- Al₅Ga₃₁N₃₆ containing zinc as an impurity: VASP (HSE06 on PBE+U geometries) hole capture barrier ΔEb 0.103 eV, energy of the luminescence band 2.64 eV
- tetragonal LuSbTe (space group P4/nmm): r2SCAN+rVV10 calculated E_gap 0.0 eV
- Pr4Zn2P2O5 (space group R-3m): r2SCAN meta-GGA (remark: 4f moments left out) net magnetic moment μ 0.0 μB per atom
- NaCaVO4 (space group Cmcm): G0W0 from r2SCAN minimum direct gap from r²SCAN-based G₀W₀ 6.45 eV, Eg,dir − Eg (G0W0 on r2SCAN) 0.00 eV
- Ruddlesden-Popper Ba2SnO4 (space group I4/mmm): an optimally tuned hybrid with spin-orbit coupling calculated E_gap 5.0 eV
- orthorhombic ThTeO₄ (space group Pbcn): r2SCAN+D4 net magnetic moment μ 0.0 μB per atom
- Sb2TeS2 (space group Pnma): r2SCAN+rVV10 calculated E_gap 0.7 eV
- tetragonal intermetallic Ba₃MgAl₈ (space group P4/mmm): r2SCAN meta-GGA ΔHf -0.2 eV per atom
- CaSiP2 (space group I-42d): r2SCAN meta-GGA net magnetic moment μ 0.0 μB per atom
- tetragonal Ca₂Sb (calcium antimonide) (space group I4/mmm): DFT (PBE) mass per unit volume 3.51 g/cm3, formation energy with respect to competing phases -6 meV atom⁻¹, E_coh 3.06 eV per atom, DOS at EF 0.20 per eV per atom; vs measured: Ca2Sb (I4mm): density = 3.65 g/cm³ (single crystal)
- 1T-tantalum(IV) selenide: r2SCAN+rVV10 mass per unit volume 8.48 g/cm3, E_coh 5.49 eV per atom, DOS at EF 0.53 per eV per atom; vs measured: density = 8.569 g/cm³ (1T)
- Al3BO6 (space group P21): r2SCAN meta-GGA bulk modulus B 228 GPa
- AlSb with 10^19.15 zinc dopant atoms per cubic centimetre, synthesized at 700 °C with the anion share set to 0.8: VASP (PBEsol with hybrid band edges) log10 of the hole concentration in cm⁻³ 19.15, acceptor level measured from the valence-band edge 0.0335 eV, dopant supersaturation -0.233 eV
- Pt₃Au/Pt(111) under −1.5% strain at 62 °C and 10000 Pa: RPBE energy of the most favorable exchange with the second layer 0.40 eV, activation energy for O + H 0.93 eV, Ea(OH + H) 0.24 eV
- cubic Be₄P₆N₁₂S (space group I4̄3m): r2SCAN meta-GGA net magnetic moment μ 0.0 μB per atom
- threefold vacancy beside Sr in ZrO2 at Δμ(O) = −2 eV: VASP (PBEsol, Makov-Payne) thermal trap depth (1st electron) 0.636 eV, ionic relaxation energy for the first excess electron 0.825 eV, Eb 1.50 eV
- rhombohedral Y₂CAt₂ (space group R3̄m): HSE06 hybrid DFT calculated smallest valence-to-conduction band separation at the same k-point 1.53 eV
- PaSb (space group Fm-3m): r2SCAN meta-GGA net magnetic moment μ 0.0 μB per atom
- orthorhombic TaRh₂B (tantalum rhodium boride) (space group Pnma): r2SCAN meta-GGA bulk modulus B 293 GPa
- delafossite copper aluminum dioxide (space group R3̄m): r2SCAN meta-GGA mass per unit volume 5.14 g/cm3, formation energy with respect to competing phases -30 meV atom⁻¹, E_coh 5.58 eV per atom; vs measured: density = 5.104 g/cm³ (rhombohedral, X-ray)
- matlockite-type strontium fluoride iodide: PBEsol ΔSCF Stokes shift energy of trivalent cerium 0.14 eV, energy gap from the Ce³⁺ 5d level up to the bottom of the conduction band 1.65 eV
- Al₃Sc with 5% Hf substituted for Sc: our DFT code (PBE) γ_APB (glide plane) 509 mJ/m², energy per unit area of an APB on the cross-slip plane 376 mJ/m², solute-induced change in lattice parameter -0.154 %
- rhombohedral NbAsS₂ (space group R3̄m): r2SCAN meta-GGA net magnetic moment μ 0.0 μB per atom
- rhombohedral Ta₄Nb₂Hg₂C₃ (tantalum niobium mercury carbide) (space group R3̄m): r2SCAN meta-GGA ΔHf -0.5 eV per atom